Simulation summary

r2SCAN on r2SCAN+rVV10 geometries run on 2H-MoSe2 (P63/mmc) with Re on 3.12% of the Mo sites (5.0×10²⁰ cm⁻³), bulk layered crystal, periodic array of neutral dopants, at the undoped r2SCAN+rVV10 lattice, no spin-orbit coupling (remark: the same calculation in HSE06 missed its lab check) finished: calculated carrier-induced bandgap shift at matched electron density (undoped host, uniform neutralising background) = -0.002 eV
TASK on r2SCAN geometries run on β-Ga2O3 (C2/m) with Ta on 1.67% of the Ga sites (6.3×10²⁰ cm⁻³), periodic array of neutral dopants, site beside 6 O, at the undoped r2SCAN lattice, no spin-orbit coupling (remark: the same calculation in HSE06 missed its lab check) finished: calculated carrier-induced bandgap shift at matched electron density (undoped host, uniform neutralising background) = -0.024 eV, blue shift of the absorption edge of the undoped host at the same electron concentration in jellium = 0.761 eV, optical effective mass of the undoped host with the same number of electrons added in a jellium background = 0.405 m₀, Drude plasma frequency of the pristine host with the same electron concentration and a uniform compensating background = 1.47 eV
HSE06 on r2SCAN geometries run on SiGe (F-43m) with Tl on 6.25% of the Si sites (1.5×10²¹ cm⁻³), ordered alloy, periodic array of neutral dopants, at the undoped r2SCAN lattice, no spin-orbit coupling (remark: this method missed its lab check) finished: calculated bandgap shift of the undoped host with the same number of holes and a uniform compensating background = 0.002 eV, hole optical effective mass (undoped host, same hole concentration, jellium background) = 0.348 m₀, unscreened plasma energy of the undoped host at the same hole concentration with a jellium background = 2.41 eV
LAK on r2SCAN geometries run on ZnO (hexagonal, P63mc) with 6.25% I occupancy on the O site (2.6×10²¹ cm⁻³), neutral dopants in a periodic supercell, undoped r2SCAN lattice parameters, without SOC (remark: the same calculation in HSE06 missed its lab check) finished: calculated carrier-induced bandgap shift at matched electron density (undoped host, uniform neutralising background) = -0.026 eV, blue shift of the absorption edge of the undoped host at the same electron concentration in jellium = 1.948 eV, optical effective mass of the undoped host with the same number of electrons added in a jellium background = 0.579 m₀, Drude plasma frequency of the pristine host with the same electron concentration and a uniform compensating background = 2.51 eV
TASK on r2SCAN geometries run on Si3Ge:Bi (P-4m2, 4.17% of Si sites, [Bi] = 1.5×10²¹ cm⁻³), ordered alloy, periodic array of neutral dopants, site beside 2 Si and 2 Ge, at the undoped r2SCAN lattice, site symmetry mm2, no spin-orbit coupling (remark: the same calculation in HSE06 missed its lab check; another form is close in energy, and other methods may prefer it) finished: calculated carrier-induced bandgap shift at matched electron density (undoped host, uniform neutralising background) = -0.044 eV
TASK on r2SCAN geometries run on In2O3 (Ia-3) with Si on 6.25% of the In sites (1.9×10²¹ cm⁻³), periodic array of neutral dopants, site beside 6 O, at the undoped r2SCAN lattice, site symmetry -3, no spin-orbit coupling (remark: the same calculation in HSE06 missed its lab check; another form is close in energy, and other methods may prefer it) finished: calculated carrier-induced bandgap shift at matched electron density (undoped host, uniform neutralising background) = -0.098 eV, blue shift of the absorption edge of the undoped host at the same electron concentration in jellium = 1.543 eV, optical effective mass of the undoped host with the same number of electrons added in a jellium background = 0.458 m₀, Drude plasma frequency of the pristine host with the same electron concentration and a uniform compensating background = 2.40 eV
TASK on r2SCAN geometries run on heavily arsenic-doped 4H-SiC (P6_3mc) with 0.781% silicon-site substitution (3.8×10²⁰ cm⁻³), ordered neutral k-site dopants, 4 C neighbors, undoped-host lattice (r2SCAN), site sym. 3m, w/o SOC (remark: the same calculation in HSE06 missed its lab check; another form is close in energy, and other methods may prefer it) finished: calculated carrier-induced bandgap shift at matched electron density (undoped host, uniform neutralising background) = -0.010 eV, optical effective mass of the undoped host with the same number of electrons added in a jellium background = 0.390 m₀, Drude plasma frequency of the pristine host with the same electron concentration and a uniform compensating background = 1.16 eV
TASK on r2SCAN geometries run on InAs (F-43m) with Cd on 1.56% of the In sites (2.8×10²⁰ cm⁻³), periodic array of neutral dopants, at the undoped r2SCAN+rVV10 lattice, no spin-orbit coupling (remark: the same calculation in HSE06 missed its lab check) finished: calculated bandgap shift of the undoped host with the same number of holes and a uniform compensating background = 0.006 eV, shift of the absorption edge to higher energy in the dopant-free host with the same number of holes in jellium = 0.251 eV, hole optical effective mass (undoped host, same hole concentration, jellium background) = 0.452 m₀, unscreened plasma energy of the undoped host at the same hole concentration with a jellium background = 0.920 eV
LAK on r2SCAN geometries run on Hf-doped InGaZnO4 (R3m, 11.1% of Zn sites substituted, 1.4×10²¹ cm⁻³), crystalline, Ga and Zn in distinct layers, ordered neutral dopants, lattice constants fixed at pristine r2SCAN values, SOC neglected (remark: the same calculation in HSE06 missed its lab check) finished: calculated carrier-induced bandgap shift at matched electron density (undoped host, uniform neutralising background) = 0.033 eV, blue shift of the absorption edge of the undoped host at the same electron concentration in jellium = 1.894 eV, optical effective mass of the undoped host with the same number of electrons added in a jellium background = 0.623 m₀, Drude plasma frequency of the pristine host with the same electron concentration and a uniform compensating background = 2.46 eV
DFT (r2SCAN) run on ZnO (space group P6_3mc) doped with 8.8×10²⁰ cm⁻³ of Sb replacing 2.08% of the Zn atoms, ordered neutral dopants, r2SCAN lattice parameters of the pristine host, site symmetry 3m, spin-orbit coupling neglected (remark: the same calculation in HSE06 missed its lab check; another form is close in energy, and other methods may prefer it) finished: calculated carrier-induced bandgap shift at matched electron density (undoped host, uniform neutralising background) = -0.018 eV, blue shift of the absorption edge of the undoped host at the same electron concentration in jellium = 1.162 eV, optical effective mass of the undoped host with the same number of electrons added in a jellium background = 0.437 m₀, Drude plasma frequency of the pristine host with the same electron concentration and a uniform compensating background = 1.67 eV
DFT (r2SCAN) run on bulk InAs (F-43m) in which 3.12% of the arsenic sites are occupied by germanium (impurity density 5.6×10²⁰ cm⁻³), non-SOC calculation, ordered array of charge-neutral dopants, undoped r2SCAN+rVV10 cell parameters (remark: the same calculation in HSE06 missed its lab check) finished: calculated bandgap shift of the undoped host with the same number of holes and a uniform compensating background = 0.010 eV, shift of the absorption edge to higher energy in the dopant-free host with the same number of holes in jellium = 0.405 eV, hole optical effective mass (undoped host, same hole concentration, jellium background) = 0.476 m₀, unscreened plasma energy of the undoped host at the same hole concentration with a jellium background = 1.27 eV
HSE06 on r2SCAN geometries run on ZnO (hexagonal, P63mc) with 2.78% Ti occupancy on the Zn site (1.2×10²¹ cm⁻³), neutral dopants in a periodic supercell, undoped r2SCAN lattice parameters, without SOC (remark: this method missed its lab check) finished: calculated carrier-induced bandgap shift at matched electron density (undoped host, uniform neutralising background) = -0.243 eV, blue shift of the absorption edge of the undoped host at the same electron concentration in jellium = 1.733 eV, optical effective mass of the undoped host with the same number of electrons added in a jellium background = 0.514 m₀, Drude plasma frequency of the pristine host with the same electron concentration and a uniform compensating background = 2.51 eV
HSE06 on r2SCAN geometries run on bulk GaAs (F-43m) in which 3.12% of the arsenic sites are occupied by silicon (impurity density 6.9×10²⁰ cm⁻³), neutral dopants in a periodic supercell, undoped r2SCAN lattice parameters, without SOC (remark: this method missed its lab check) finished: calculated bandgap shift of the undoped host with the same number of holes and a uniform compensating background = -0.017 eV, shift of the absorption edge to higher energy in the dopant-free host with the same number of holes in jellium = 0.424 eV, hole optical effective mass (undoped host, same hole concentration, jellium background) = 0.401 m₀, unscreened plasma energy of the undoped host at the same hole concentration with a jellium background = 1.54 eV
TASK on r2SCAN geometries run on bulk Ge (Fd-3m) containing Sb_Ge defects at a site fraction of 0.781% (3.4×10²⁰ cm⁻³), periodic dopants in charge state q = 0, undoped lattice parameters from r2SCAN, w/o SOC, CB edge taken as Ec(L) (remark: the same calculation in HSE06 missed its lab check; the band edge that is followed isn't the host's outermost in this method) finished: calculated carrier-induced bandgap shift at matched electron density (undoped host, uniform neutralising background) = -0.006 eV
HSE06 on r2SCAN geometries run on InGaZnO4 (R3m) with Ge on 25% of the Ga sites (3.1×10²¹ cm⁻³), crystal with Ga and Zn in separate layers, periodic array of neutral dopants, at the undoped r2SCAN lattice, no spin-orbit coupling (remark: this method missed its lab check) finished: calculated carrier-induced bandgap shift at matched electron density (undoped host, uniform neutralising background) = -0.244 eV, blue shift of the absorption edge of the undoped host at the same electron concentration in jellium = 1.878 eV, optical effective mass of the undoped host with the same number of electrons added in a jellium background = 0.610 m₀, Drude plasma frequency of the pristine host with the same electron concentration and a uniform compensating background = 2.63 eV
LAK on r2SCAN geometries run on bulk SiGe (F-43m) in which 3.12% of the germanium sites are occupied by boron (impurity density 7.3×10²⁰ cm⁻³), ordered-alloy model without spin-orbit coupling, periodic arrangement of neutral dopant atoms, undoped bulk r2SCAN cell dimensions (remark: the same calculation in HSE06 missed its lab check) finished: calculated bandgap shift of the undoped host with the same number of holes and a uniform compensating background = 0.015 eV, hole optical effective mass (undoped host, same hole concentration, jellium background) = 0.335 m₀, unscreened plasma energy of the undoped host at the same hole concentration with a jellium background = 1.74 eV
HSE06 on r2SCAN geometries run on F-43m 3C-SiC with N impurities filling 3.7% of the C sites (N_N = 1.8×10²¹ cm⁻³), neutral dopants in a periodic supercell, undoped r2SCAN lattice parameters, without SOC (remark: this method missed its lab check) finished: calculated carrier-induced bandgap shift at matched electron density (undoped host, uniform neutralising background) = -0.076 eV, optical effective mass of the undoped host with the same number of electrons added in a jellium background = 0.363 m₀, Drude plasma frequency of the pristine host with the same electron concentration and a uniform compensating background = 2.61 eV
HSE06 on r2SCAN geometries run on Ia-3 phase of In2O3 in which zirconium substitutes for 6.25% of the indium atoms (1.9×10²¹ dopants per cm³), neutral dopants periodically arranged on sites of symmetry 2 with 6-fold oxygen coordination, undoped lattice constants from r2SCAN, SOC omitted (remark: this method missed its lab check; another form is close in energy, and other methods may prefer it) finished: calculated carrier-induced bandgap shift at matched electron density (undoped host, uniform neutralising background) = -0.203 eV, blue shift of the absorption edge of the undoped host at the same electron concentration in jellium = 1.597 eV, optical effective mass of the undoped host with the same number of electrons added in a jellium background = 0.428 m₀, Drude plasma frequency of the pristine host with the same electron concentration and a uniform compensating background = 2.48 eV
TASK on r2SCAN geometries run on Si (Fd-3m) with Te on 1.85% of the Si sites (9.2×10²⁰ cm⁻³), periodic array of neutral dopants, at the undoped r2SCAN lattice, no spin-orbit coupling (remark: the same calculation in HSE06 missed its lab check) finished: calculated carrier-induced bandgap shift at matched electron density (undoped host, uniform neutralising background) = -0.041 eV, optical effective mass of the undoped host with the same number of electrons added in a jellium background = 0.359 m₀, Drude plasma frequency of the pristine host with the same electron concentration and a uniform compensating background = 2.65 eV
LAK on r2SCAN geometries run on bulk Si (Fd-3m) containing Bi_Si defects at a site fraction of 1.56% (7.7×10²⁰ cm⁻³), neutral dopants in a periodic supercell, undoped r2SCAN lattice parameters, without SOC (remark: the same calculation in HSE06 missed its lab check) finished: calculated carrier-induced bandgap shift at matched electron density (undoped host, uniform neutralising background) = -0.004 eV, optical effective mass of the undoped host with the same number of electrons added in a jellium background = 0.375 m₀, Drude plasma frequency of the pristine host with the same electron concentration and a uniform compensating background = 1.69 eV
TASK on r2SCAN geometries run on rhombohedral (R3m) InGaZnO4 in which 6.25% of the In is replaced by Si ([Si] = 7.7×10²⁰ cm⁻³), crystalline, Ga and Zn in distinct layers, ordered neutral dopants, lattice constants fixed at pristine r2SCAN values, SOC neglected (remark: the same calculation in HSE06 missed its lab check) finished: calculated carrier-induced bandgap shift at matched electron density (undoped host, uniform neutralising background) = -0.023 eV, blue shift of the absorption edge of the undoped host at the same electron concentration in jellium = 0.906 eV, optical effective mass of the undoped host with the same number of electrons added in a jellium background = 0.399 m₀, Drude plasma frequency of the pristine host with the same electron concentration and a uniform compensating background = 1.63 eV
HSE06 on r2SCAN geometries run on Nb-doped InGaZnO4 (R3m, 11.1% of Ga sites substituted, 1.4×10²¹ cm⁻³), periodically doped crystal, Ga and Zn segregated by layer, neutral dopants in a Cs configuration, cell held at the pristine r2SCAN size and shape, no spin-orbit interaction (remark: this method missed its lab check; another form is close in energy, and other methods may prefer it) finished: calculated carrier-induced bandgap shift at matched electron density (undoped host, uniform neutralising background) = -0.130 eV, blue shift of the absorption edge of the undoped host at the same electron concentration in jellium = 1.257 eV, optical effective mass of the undoped host with the same number of electrons added in a jellium background = 0.443 m₀, Drude plasma frequency of the pristine host with the same electron concentration and a uniform compensating background = 2.06 eV
LAK on r2SCAN geometries run on bulk GaAs (F-43m) in which 1.56% of the gallium sites are occupied by silicon (impurity density 3.4×10²⁰ cm⁻³), neutral dopants in a periodic supercell, undoped r2SCAN lattice parameters, without SOC (remark: the same calculation in HSE06 missed its lab check) finished: calculated carrier-induced bandgap shift at matched electron density (undoped host, uniform neutralising background) = -0.004 eV
LAK on r2SCAN geometries run on F-43m 3C-SiC with Te impurities filling 3.12% of the Si sites (N_Te = 1.5×10²¹ cm⁻³), ordered neutral dopants, r2SCAN lattice parameters of the pristine host, site symmetry -43m, spin-orbit coupling neglected (remark: the same calculation in HSE06 missed its lab check; another form is close in energy, and other methods may prefer it) finished: calculated carrier-induced bandgap shift at matched electron density (undoped host, uniform neutralising background) = -0.103 eV, optical effective mass of the undoped host with the same number of electrons added in a jellium background = 0.414 m₀, Drude plasma frequency of the pristine host with the same electron concentration and a uniform compensating background = 3.17 eV